DFT results

amorphous indium gallium oxide with an atomic In:Ga ratio of 1:5, Ga atom (bonded to 5 O; 3.63 Å from the defect) at interstitial H (charge -1; as a hydroxyl; nearest metals In at 2.5 Å, Ga at 2.6 Å, Ga at 2.6 Å, In at 3.0 Å and Ga at 3.2 Å); LAK on r2SCAN geometries (remark: such values missed their lab check; a learned potential made the glass; metals trap two of the electrons, and in HSE06 such forms are almost never as stable as charge +1); C_Q(⁷¹Ga): 25.2 MHz
amorphous indium gallium oxide with an atomic In:Ga ratio of 1:2, Ga atom (bonded to 5 O; 2.41 Å from the defect) at an O vacancy holding two H (charge 0; as two H on metals; the missing O was bonded to 2 Ga; nearest metals Ga at 1.7 Å, Ga at 1.9 Å, Ga at 2.6 Å, In at 3.4 Å and In at 3.5 Å); LAK on r2SCAN geometries (remark: such values missed their lab check; a learned potential made the glass; includes a lasting rearrangement of the glass); C_Q(⁷¹Ga): 17.9 MHz
amorphous indium gallium oxide with an atomic In:Ga ratio of 1:1, Ga atom (with a share of the trapped electrons; neighbours O at 1.88, 1.93, 2.01 and 2.31 Å; nearest metal Ga at 2.45 Å; 2.81 Å from the defect) at an O vacancy holding one H (charge -1; as H on metal; the missing O was bonded to 2 In and 2 Ga; nearest metals Ga at 2.3 Å, In at 2.3 Å, Ga at 2.5 Å, In at 2.7 Å and Ga at 2.8 Å); LAK on r2SCAN geometries (remark: such values missed their lab check; a learned potential made the glass; it may ionize in a larger cell; metals trap two of the electrons, and in HSE06 such forms are almost never as stable as charge +1; the sign means little, as η is near 1); C_Q(⁷¹Ga): -24.2 MHz; asymmetry parameter η of the electric field gradient tensor: 0.85
a-Ga2O3, Ga atom (bonded to 5 O at 1.86 to 1.97 Å), sample 7, generated by quenching, no defect introduced; r2SCAN with semicore states (remark: such values missed their lab check; a learned potential made the glass); C_Q(⁷¹Ga): 16.4 MHz
amorphous gallium zinc oxide with an atomic Ga:Zn ratio of 2:1, Ga atom (with a share of the trapped electrons; neighbours O at 1.90, 1.98, 2.03 and 2.18 Å; nearest metal Ga at 2.53 Å; 1.55 Å from the defect) at an O vacancy with one H 2.6 Å away (charge -1; as H on metal; the missing O was bonded to 3 Ga; the metals nearest to the vacant site are Ga at 1.4 Å, Ga at 1.6 Å, Ga at 2.2 Å, Ga at 3.4 Å and Zn at 3.4 Å); r2SCAN (remark: such values missed their lab check; a learned potential made the glass; metals trap two of the electrons); C_Q(⁷¹Ga): -17.8 MHz; asymmetry parameter η of the electric field gradient tensor: 0.49
underdense amorphous InGaZnO4 of density 5.24 g/cm³, Ga atom (bonded to 4 O; 3.78 Å from the defect) at an O vacancy with one H 3.7 Å away (charge -1; as H on metal; the missing O was bonded to 1 In and 2 Zn; the metals nearest to the vacant site are In at 1.7 Å, Zn at 1.8 Å, Zn at 1.9 Å, Zn at 2.5 Å and Zn at 3.2 Å); r2SCAN (remark: such values missed their lab check; a learned potential made the glass; metals trap two of the electrons, and in HSE06 such forms are almost never as stable as charge +1); C_Q(⁷¹Ga): 14.2 MHz; asymmetry parameter η of the electric field gradient tensor: 0.68
amorphous Ga-Zn oxide (Ga:Zn = 1:1), Ga atom (with a share of the trapped electrons; neighbours O at 1.85, 1.92 and 1.94 Å; nearest metal Zn at 2.43 Å; 1.47 Å from the defect) at an O vacancy with one H 2.8 Å away (charge -1; as H on metal; the missing O was bonded to 2 Ga and 1 Zn; the metals nearest to the vacant site are Ga at 1.5 Å, Zn at 1.9 Å, Ga at 2.1 Å, Zn at 3.3 Å and Ga at 3.4 Å); HSE06 on r2SCAN geometries (remark: such values missed their lab check; a learned potential made the glass; metals trap two of the electrons); C_Q(⁷¹Ga): 23.4 MHz; asymmetry parameter η of the electric field gradient tensor: 0.77
amorphous gallium zinc oxide with an atomic Ga:Zn ratio of 5:1, Ga atom (bonded to 5 O at 1.85 to 2.07 Å) (the lower in coupling of 2 such), sample 6, generated by quenching, no defect introduced; r2SCAN with semicore states (remark: such values missed their lab check; a learned potential made the glass); C_Q(⁷¹Ga): -21.1 MHz
amorphous multicomponent oxide with In, Ga and Zn cations in a mole ratio of 2:1:3, Ga atom (bonded to 5 O at 1.85 to 2.00 Å), sample 6, generated by quenching, no defect introduced; r2SCAN with semicore states (remark: such values missed their lab check; a learned potential made the glass); C_Q(⁷¹Ga): 15.9 MHz
amorphous indium gallium oxide with an atomic In:Ga ratio of 3:1, Ga atom (neighbours O at 1.89, 1.90, 1.92, 2.10 and 2.19 Å; H at 1.88 Å; nearest metal Ga at 3.03 Å; 1.88 Å from the defect) at an O vacancy holding one H (charge -1; as H on metal; the missing O was bonded to 3 In and 1 Ga; nearest metals In at 1.9 Å, In at 2.0 Å, Ga at 2.1 Å, In at 2.7 Å and Ga at 3.7 Å); LAK on r2SCAN geometries (remark: such values missed their lab check; a learned potential made the glass; it may ionize in a larger cell; metals trap two of the electrons, and in HSE06 such forms are almost never as stable as charge +1); C_Q(⁷¹Ga): 13.6 MHz; asymmetry parameter η of the electric field gradient tensor: 0.70
amorphous multicomponent oxide with In, Ga and Zn cations in a mole ratio of 3:2:1, Ga atom (bonded to 4 O; 2.51 Å from the defect) at an O vacancy (charge +2; the missing O was bonded to 1 In, 1 Ga and 1 Zn; nearest metals In at 2.2 Å, Ga at 2.5 Å, Zn at 2.7 Å, Zn at 2.7 Å and In at 3.5 Å); LAK on r2SCAN geometries (remark: such values missed their lab check; a learned potential made the glass); C_Q(⁷¹Ga): 27.5 MHz
amorphous In-Ga-Zn oxide (In:Ga:Zn = 1:2:1), Ga atom (bonded to 4 O; 2.87 Å from the defect) at an O vacancy (charge +2; the missing O was bonded to 2 Ga and 1 Zn; nearest metals Zn at 2.1 Å, Ga at 2.3 Å, Ga at 2.9 Å, Ga at 3.0 Å and Zn at 3.7 Å); r2SCAN (remark: such values missed their lab check; a learned potential made the glass; the sign means little, as η is near 1); C_Q(⁷¹Ga): 21.1 MHz; asymmetry parameter η of the electric field gradient tensor: 0.97
amorphous multicomponent oxide with In, Ga and Zn cations in a mole ratio of 1:4:1, Ga atom (with a share of the trapped electrons; neighbours O at 1.89, 1.90 and 1.93 Å; nearest metal In at 2.76 Å; 2.39 Å from the defect) at interstitial H (charge -1; as a hydroxyl; nearest metals Ga at 2.4 Å, Zn at 2.4 Å, Ga at 2.5 Å, Ga at 2.5 Å and In at 2.8 Å); r2SCAN (remark: such values missed their lab check; a learned potential made the glass; metals trap two of the electrons, and in HSE06 such forms are almost never as stable as charge +1); C_Q(⁷¹Ga): -18.8 MHz; asymmetry parameter η of the electric field gradient tensor: 0.44
amorphous multicomponent oxide with In, Ga and Zn cations in a mole ratio of 2:3:1, Ga atom (bonded to 5 O; to 4 O without the defect; 3.22 Å from the defect) at interstitial H (charge -1; as H on metal; nearest metals In at 1.8 Å, Ga at 1.9 Å, In at 2.5 Å, Zn at 2.6 Å and In at 3.2 Å); LAK on r2SCAN geometries (remark: such values missed their lab check; a learned potential made the glass; usually not the lowest form at this charge); C_Q(⁷¹Ga): 11.3 MHz
amorphous multicomponent oxide with In, Ga and Zn cations in a mole ratio of 10:1:1, Ga atom (bonded to 4 O; 3.80 Å from the defect) at an O vacancy (charge 0; the missing O was bonded to 2 In and 1 Ga; nearest metals In at 1.7 Å, Ga at 1.8 Å, In at 2.6 Å, Zn at 3.7 Å and Ga at 3.8 Å); LAK on r2SCAN geometries (remark: such values missed their lab check; a learned potential made the glass); C_Q(⁷¹Ga): 15.0 MHz
amorphous Ga-Zn oxide (Ga:Zn = 1:2), Ga atom (bonded to 4 O; 3.60 Å from the defect) (the lower in coupling of 2 such) at an O vacancy holding one H (charge +1; as H on metal; the missing O was bonded to 1 Ga and 3 Zn; nearest metals Ga at 1.8 Å, Zn at 2.3 Å, Zn at 2.4 Å, Zn at 2.5 Å and Zn at 3.6 Å); HSE06 on r2SCAN geometries (remark: such values missed their lab check; a learned potential made the glass; the sign means little, as η is near 1); C_Q(⁷¹Ga): -10.1 MHz
amorphous In-Ga oxide (In:Ga = 2:1), Ga atom (bonded to 4 O; to 5 O without the defect; 3.01 Å from the defect) at an O vacancy holding two H (charge +2; as one H on metal and a hydroxyl; the missing O was bonded to 2 In and 2 Ga; nearest metals Ga at 1.9 Å, In at 2.2 Å, In at 2.3 Å, Ga at 3.3 Å and Ga at 3.5 Å); LAK on r2SCAN geometries (remark: such values missed their lab check; a learned potential made the glass); C_Q(⁷¹Ga): -14.7 MHz
amorphous multicomponent oxide with In, Ga and Zn cations in a mole ratio of 3:1:2, Ga atom (bonded to 4 O; 2.35 Å from the defect) at two interstitial H from a split H2 (charge 0; as one H on metal and a hydroxyl; the metals nearest to either H are Zn at 1.6 Å, Zn at 1.9 Å, Ga at 2.3 Å, Zn at 2.5 Å and In at 2.7 Å); HSE06 on r2SCAN geometries (remark: such values missed their lab check; a learned potential made the glass; includes a lasting rearrangement of the glass); C_Q(⁷¹Ga): -23.6 MHz
amorphous In-Ga-Zn oxide (In:Ga:Zn = 4:1:1), Ga atom (bonded to 4 O; 2.97 Å from the defect) at interstitial H (charge -1; as H on metal; nearest metals In at 1.8 Å, Zn at 2.0 Å, In at 2.6 Å, Ga at 3.0 Å and Ga at 3.2 Å); HSE06 on r2SCAN geometries (remark: such values missed their lab check; a learned potential made the glass; usually not the lowest form at this charge); C_Q(⁷¹Ga): 14.2 MHz